1. AuGaO2 (space group P63/mmc): r²SCAN volume 12 Å³ per atom